DFT results

MnGa5 (I4/mcm), In substituting for Ga (9-fold site), 1 in 20 by r²SCAN+rVV10 (remark: doubtful: it includes the strain energy of another functional's geometry) → substitution energy E_sub 0.17 eV
VCoNi2Si5(010) surface (Imm2), 5.7 Å thick by r²SCAN → N(E) within ~0.2 eV of EF 0.529 states/eV per atom
SrGa6 (P4/mmm), Sr_i⁰ center, calculated in a cell of 28 atoms by BEEF-vdW → N(E) within ~0.4 eV of EF 0.288 states/eV per atom
WCrFeAl (F-43m), Si_Al center, 1/8 substitution by r²SCAN+rVV10 → total spin magnetic moment of the cell 7.053 μB
BaCo2Ge2 (I4/mmm), (100) surface, 5.9 Å film by r²SCAN (remark: doubtful: it includes the strain energy of another functional's geometry) → specific surface energy 1.19 J/m²
Mn2PtPd (Pmmm), (110) surface, 6.6 Å film by GGA-PBEsol (remark: not the ground state) → net spin moment 2.23 μB per atom
MgY4In3(100) surface (I4/mmm), 13.1 Å thick by HSE → N(E) within ~0.2 eV of EF 0.642 states/eV per atom
Ir2BiO6 (P-31m), (11-20) surface, 5.3 Å film by r²SCAN (remark: not the ground state) → specific surface energy 1.26 J/m²
NbRuCu4 (F-43m), Pd_Ru center, Pd doping level: 25% by r²SCAN → N(E) within ~0.4 eV of EF 0.490 states/eV per atom
PdTe5 (P2/m) by r²SCAN-L → N(E) within ~0.2 eV of EF 0.408 states/eV per atom
perovskite lutetium manganite, Pb_Mn center, Pb doping level: 25% by r²SCAN+rVV10 → calculated gap between the highest occupied and lowest unoccupied levels 0.000 eV
H2Pb3O3I2 (P-1), V_H⁰ center, calculated in a cell of 40 atoms by DFT-LDA → calculated largest gap near EF 2.076 eV, calculated gap between the highest occupied and lowest unoccupied levels 0.000 eV
CaTl2O4 (Cmcm), Mg substituting for Ca, 1 in 6 by mBEEF (remark: doubtful: it includes the strain energy of another functional's geometry) → substitution energy E_sub 1.97 eV
Cd5Se2Te3 (Imm2), (100) surface, 4.5 Å film by HSE → mean nearest-neighbor separation 2.641 Å, geometric slab thickness excluding atomic radii 3.321 Å, min. internuclear distance 2.578 Å
AuCuSn2 (P3m1) by SOGGA → N(E) within ~0.4 eV of EF 0.351 states/eV per atom
ZrTiPd6 (P63/mmc) by r²SCAN+SOC → formation energy from the elements -0.75 eV/atom